{"compound": "low quartz (silicon(IV) oxide)", "system": "Ge_Si-Al_Si complex, charge 0, spin 1/2, about C1 symmetry, nucleus: O with 1 Si at 1.60 Å and 1 Al at 1.71 Å, 2.63 Å from the atom with the most spin", "method": "HSE06", "remark": "HSE06, which gave the structure, may spread the hole too far", "isotropic ¹⁷O hyperfine coupling a [MHz]": -19.2, "axial ¹⁷O hyperfine coupling b (A∥ = a + 2b) [MHz]": -23.9, "net spin on the atom (in its Voronoi cell) [electrons]": 0.141, "net s spin on the atom (in its PAW sphere) [electrons]": 0.003, "net p spin on the atom (in its PAW sphere) [electrons]": 0.124}